First-principles data

| Formula | Space group | System | expt. | Method | Calculated smallest direct gap [eV] |
|---|---|---|---|---|---|
| cubic I6KPtRb | F-43m, cubic | uniaxially strained by +1.5% along [111] | - | HSE06@PBE | 1.001 |
| 4H-carborundum | P63mc, hexagonal | initialized in the P63mc phase | SiC (cubic, F-43m): smallest direct gap = 6.0 eV (300 K) | HSE06@PBE | 4.425 |
| hexagonal CuK5Se3 | P-62m, hexagonal | (0001)-plane biaxial strain: +1.5%, cell clamped out of plane | - | GGA-PBE | 0.635 |
| trigonal Bi3GeSbTe7 | P3m1, trigonal | biaxial ε_∥ = +1.2%, (0001) plane | - | r2SCAN+rVV10 | 0.583 |